Computed values

TlMnAs (space group I4/mmm)
functional: r²SCAN
maximum magnetic moment on an individual atom: 3.87 μB
J_s: 0.00 T
magnitude of the spin polarisation P at the Fermi energy: 0.0 %
energy advantage of parallel spin alignment over the best alternative arrangement: -378 meV per magnetic atom

CrLi2O3 (space group P6_122)
functional: r²SCAN+U
maximum magnetic moment on an individual atom: 1.57 μB
J_s: 0.00 T
energy advantage of parallel spin alignment over the best alternative arrangement: -1 meV per magnetic atom

Ag3P2O7 (space group Cmm2)
functional: r²SCAN
maximum magnetic moment on an individual atom: 0.31 μB
J_s: 0.00 T
energy advantage of parallel spin alignment over the best alternative arrangement: -25 meV per magnetic atom

WVCa2O6 (space group P2_1/c)
functional: r²SCAN+rVV10
maximum magnetic moment on an individual atom: 1.77 μB
J_s: 0.00 T
energy advantage of parallel spin alignment over the best alternative arrangement: -94 meV per magnetic atom

MnCrO4 (space group I41md)
functional: r²SCAN+rVV10
maximum magnetic moment on an individual atom: 2.52 μB
J_s: 1.05 T
magnitude of the spin polarisation P at the Fermi energy: 100 %
energy advantage of parallel spin alignment over the best alternative arrangement: 11 meV per magnetic atom
expt.: Mn0.5Cr0.5O2 (alloy, orthorhombically distorted rutile, CaCl2 type, Pnnm): saturation moment per atom = 0.107 μB

CuBiGdO4 (space group I4mm)
functional: r²SCAN+rVV10
maximum magnetic moment on an individual atom: 6.87 μB
J_s: 0.00 T
energy advantage of parallel spin alignment over the best alternative arrangement: -42 meV per magnetic atom

Sr2FeCrO6 (space group Fm-3m)
functional: r²SCAN
maximum magnetic moment on an individual atom: 3.63 μB
J_s: 0.35 T
magnitude of the spin polarisation P at the Fermi energy: 43 %

AuPd4U (space group F-43m)
functional: PBE
maximum magnetic moment on an individual atom: 1.76 μB
J_s: 0.17 T
magnitude of the spin polarisation P at the Fermi energy: 75 %
energy advantage of parallel spin alignment over the best alternative arrangement: 3 meV per magnetic atom